First-principles data

Co3ZnTe4 in P-43m, #215 | r²SCAN | magnetic moment: 0.00 μ_B/atom
Be2NiCo in Fm-3m, #225 | r²SCAN | magnetic moment: 0.00 μ_B/atom